crystal, space group, method, stiffness coefficient c44 [GPa], stiffness coefficient c55 [GPa], stiffness coefficient c66 [GPa]
orthorhombic LaCoRu, Imma, r2SCAN, 41.1, 34.7, 24.7